Compound	Space group	Case	Theory	Remark	Result
interstitial hydrogen in amorphous indium gallium zinc oxide (In:Ga:Zn = 3:2:1)	-	174-atom supercell, sample 3	HSE06 (relaxed in HSE06) + transition-state theory with r2SCAN prefactors	a learned potential made the glass; the activation energy is too high, to judge by measurements	base-10 logarithm of the defect diffusivity in cm²/s at 100 °C in the +1 charge state -20.2; base-10 logarithm of the defect diffusivity in cm²/s at 200 °C in the +1 charge state -15.9; base-10 logarithm of the defect diffusivity in cm²/s at 300 °C in the +1 charge state -13.1; base-10 logarithm of the defect diffusivity in cm²/s at 400 °C in the +1 charge state -11.1
amorphous SiN:H containing 20 at.% hydrogen (modeled as Si44N62H26)	-	one CH4 molecule, one cell, at the bottleneck, ring composition Si6N6, d(center–nearest atom, pristine glass) = 1.58 Å, contact d_min = 1.75 Å (H···H)	r2SCAN+rVV10	not checked against measurements; the glass is a bond-switching model	overall permeation barrier along the optimal minimum-energy path (MEP) through the glass, referenced to the isolated gas species 4.27 eV; activation energy for diffusion, from the most stable site to the top of the easiest path through the glass 3.79 eV; zero-point energy (ZPE) correction to the energy barrier for permeation 0.18 eV
the gas-phase dissociation SnMe3(O2CH)⁺ → SnMe2(O2CH) + CH3⁺	-	-	ωB97M-V//ωB97X-D3(BJ)	not checked against measurements	dissociation energy (T = 0 K) 4.13 eV
dissociation of adsorbed Al(N(CH3)2)(Cp) into adsorbed Al(N(CH3)2) and adsorbed Cp on the Al/Co-terminated CoAl(110) surface	-	-	harmonic transition-state theory on rev-vdW-DF2	this method missed its lab check on barriers	log10 k_fwd (s⁻¹) at 200 °C 9.2; log10 k_fwd (s⁻¹) at 300 °C 10.0; log10 k_fwd (s⁻¹) at 400 °C 10.6; 300 °C reverse rate constant per site at unit coverages, log10(k/s⁻¹) 9.9
gaseous SeO(OH)	-	name: hydroxooxoselenium	binary-encounter-Bethe (BEB) theory on Hartree-Fock orbitals with an ωB97M-V threshold	not checked against measurements	total electron ionization cross section at 10 eV 0.0549 Å²; total electron ionization cross section at 12 eV 0.230 Å²; total electron ionization cross section at 15 eV 0.666 Å²; total electron ionization cross section at 20 eV 1.82 Å²; total electron ionization cross section at 30 eV 3.79 Å²; total electron ionization cross section at 50 eV 5.64 Å²
an adlayer of Al(CH3) on Al/Sc-terminated Al3Sc(111)	-	1.16 nm² cell	rev-vdW-DF2	-	work function for an areal density of 0.9 adsorbates per nm² 4.31 eV; average Bader charge per adsorbate at a coverage of 0.9 nm⁻² 0.42 e; work function for an areal density of 3.4 adsorbates per nm² 4.17 eV; average Bader charge per adsorbate at a coverage of 3.4 nm⁻² -0.05 e; work function for an areal density of 5.2 adsorbates per nm² 4.09 eV; work function for an areal density of 6.9 adsorbates per nm² 4.04 eV
NiSi	Pnma	MnP-type structure, axes b < a < c, in tension along [010], other stresses relaxed	r2SCAN	-	shortest interatomic distance d(Si–Si) at the highest stress for pairs that were neighbours before straining 2.84 angstrom; maximum Si-Si distance at maximum stress among pairs that are neighbors at zero strain 2.84 angstrom; min. Ni-Si distance at max. stress (neighbors defined at zero strain) 2.31 angstrom; length of the longest original Ni–Si bond at the stress maximum 2.51 angstrom; shortest interatomic distance d(Ni–Ni) at the highest stress for pairs that were neighbours before straining 2.56 angstrom; maximum Ni-Ni distance at maximum stress among pairs that are neighbors at zero strain 2.63 angstrom
CBrI + Cl⁺ + 2e⁻ channel in the electron ionization of gas-phase CClBrI	-	-	CCSD(T)//ωB97X-D3(BJ)	not checked against measurements	0 K thermochemical threshold energy 15.83 eV